Calculated properties

compound & symmetry & case & method & remark & enthalpy of formation [eV per atom] & expt. \\
\hline
trigonal ordered Ga$_{0.75}$Al$_{0.25}$Sb$_{0.5}$As$_{0.5}$ & P3m1 & - & WC & doubtful: it includes the strain energy of another functional's geometry & -0.19 & - \\
tetragonal MgGeO$_{2}$ & P4/nmm & - & rev-vdW-DF2 & - & -1.81 & - \\
trigonal Na$_{2}$LiGa$_{3}$S$_{3}$Se$_{3}$ & P31m & P31m order with 33% unlike pairs & DFT-PBE & - & -0.76 & - \\
hexagonal Mn$_{6}$RuPd & P$\bar{6}$m2 & - & SCAN & doubtful: it includes the strain energy of another functional's geometry & 0.31 & - \\
orthorhombic Nb$_{4}$CO$_{3}$ & Pmmm & - & DFT-PBEsol & - & -1.32 & - \\
monoclinic Zr$_{3}$TiSnAl$_{3}$ & Pm & - & DFT-PBE & - & -0.41 & - \\
trigonal ScIn$_{2}$Ga$_{3}$N$_{6}$ & P31m & - & MACE-MPA-0 (machine-learned potential) & - & -0.47 & - \\
corundum-type In$_{2}$O$_{3}$ & - & - & DFT (LDA) & doubtful: it includes the strain energy of another functional's geometry & -1.87 & formation enthalpy -925.92 kJ/mol (α, 298 K) \\